DFT results

non-crystalline HfO<sub>2</sub> with 6.7 surface OH groups per square nanometer, reaction SiMe2(nOct)(NMe2) → SiMe2(nOct)* + NMe2* (SiMe2(nOct)(NMe2) = (dimethylamino)dimethyl(octyl)silane), 2.39 nm² supercell, gas pressure 10 Pa
functional: transition-state theory on ωB97M-V//r2SCAN+rVV10
remark: r2SCAN+rVV10 missed its lab check on sticking probabilities; includes a rearrangement of the surface; one patch of a glass that a learned potential made; other bonds change too; the product can fall back, so it assumes a further step that takes 1 s; with estimated vibrations
log10(net TOF / s⁻¹) at 150 °C, without competing reactions: -11.6
log10(net TOF / s⁻¹) at 250 °C, without competing reactions: -9.9
log10(net TOF / s⁻¹) at 350 °C, without competing reactions: -10.3
log10(net TOF / s⁻¹) at 450 °C, without competing reactions: -11.5

bare W(110) surface, reaction [C2H3O2]* + MoO2(acac)2 → acac* + [C2H3O2]MoO2(acac)* (MoO2(acac)2 = bis(acetylacetonato)dioxomolybdenum) at a full inhibitor layer of acetic acid (bound by AcOH → C2H3O2* + ½ H2; 7.4 per nm²), 1.48 nm² supercell, gas pressure 10 Pa
functional: transition-state theory on rev-vdW-DF2//r2SCAN+rVV10
remark: not checked against measurements; a surface atom is drawn up, over an unknown barrier; from a constrained structure, not a true saddle; the final products' energy is unknown; with estimated vibrations
log10(net TOF / s⁻¹) at 150 °C, without competing reactions: -82.2
log10(net TOF / s⁻¹) at 250 °C, without competing reactions: -67.6
log10(net TOF / s⁻¹) at 350 °C, without competing reactions: -57.7

bare TiN(100), reaction [C5H7O2]* + Mo(C6H6)2 → [C5H7O2]Mo(C6H6)* + C6H6 at a full inhibitor layer of acetylacetone (enol) (bound by Hacac → C5H7O2* + ½ H2; 3.4 per nm²), less one molecule per cell,, 1.78 nm² cell, gas at 10 Pa
functional: transition-state theory on optB88-vdW//r2SCAN+rVV10
remark: not checked against measurements; a structure isn't fully relaxed; its electronic state is in doubt; the top may be a constrained point on the way into the layer; with estimated vibrations
log10(net TOF / s⁻¹) at 150 °C, without competing reactions: -7.0
log10(net TOF / s⁻¹) at 250 °C, without competing reactions: -5.7
log10(net TOF / s⁻¹) at 350 °C, without competing reactions: -4.7

bare Ru(0001), reaction Ru(tmm)(CO)3 → Ru(tmm)(CO)3* (between the inhibitors; Ru(tmm)(CO)3 = tricarbonyl(trimethylenemethane)ruthenium) at a full inhibitor layer of acetone (bound by acetone → C3H5O* + ½ H2; 4.4 per nm²), less one molecule per cell,, 1.57 nm² cell, gas at 10 Pa
functional: transition-state theory on optB88-vdW//r2SCAN+rVV10
remark: not checked against measurements; a lower path may exist; from a constrained structure, not a true saddle; the inhibitors move aside, over an unknown barrier; the top may be a constrained point on the way into the layer; with estimated vibrations
log10(net TOF / s⁻¹) at 150 °C, without competing reactions: 0.9
log10(net TOF / s⁻¹) at 250 °C, without competing reactions: 0.5
log10(net TOF / s⁻¹) at 350 °C, without competing reactions: 0.4

non-crystalline SiO<sub>2</sub> with 4.1 surface OH groups per square nanometer, reaction O-H* + Ni(dmap)2 → O-Ni(dmap)* + Hdmap (Ni(dmap)2 = bis(1-dimethylamino-2-propoxo)nickel), 1.45 nm² supercell, gas pressure 10 Pa
functional: transition-state theory on HSE06-D3(BJ)//r2SCAN+rVV10
remark: r2SCAN+rVV10 missed its lab check on sticking probabilities; a spin crossing wasn't calculated; a structure isn't fully relaxed; an unconfirmed saddle; its electronic state is in doubt; one patch of a glass that a learned potential made; the path was followed in a higher electronic state; the slab has a lower form; with estimated vibrations
log10(net TOF / s⁻¹) at 150 °C, without competing reactions: 4.2
log10(net TOF / s⁻¹) at 250 °C, without competing reactions: 4.2
log10(net TOF / s⁻¹) at 350 °C, without competing reactions: 4.1
log10(net TOF / s⁻¹) at 450 °C, without competing reactions: 4.1

bare Cu(111) surface, reaction Ru(tmm)(CO)3 → Ru(CO)3* + tmm* (Ru(tmm)(CO)3 = tricarbonyl(trimethylenemethane)ruthenium) at a full inhibitor layer of isopropanol (bound by iPrOH → C3H7O* + ½ H2; 3.4 per nm²), less one molecule per cell,, 1.48 nm² supercell, gas pressure 10 Pa
functional: transition-state theory on r2SCAN+rVV10
remark: not checked against measurements; from a constrained structure, not a true saddle; the inhibitors move aside, over an unknown barrier; the product can fall back, so it assumes a further step that takes 1 s; the top may be a constrained point on the way into the layer; with estimated vibrations
log10(net TOF / s⁻¹) at 150 °C, without competing reactions: -2.6
log10(net TOF / s⁻¹) at 250 °C, without competing reactions: -4.7
log10(net TOF / s⁻¹) at 350 °C, without competing reactions: -6.0